PBEsol gives Ge₂SnTe₄ in C2/m, monoclinic (-2.4% equibiaxial strain in (001), other strain components zero) a calculated energy gap of 0.0 eV.
HSE06 predicts that Hf2VPb in P4/mmm has a calculated energy gap of 0.0 eV.
WC gives NaBaHgBi in F-43m, cubic a calculated energy gap of 0.7 eV.
HSE06 predicts that LaBi₂O₄I in P4/mmm, tetragonal has a calculated energy gap of 2.0 eV.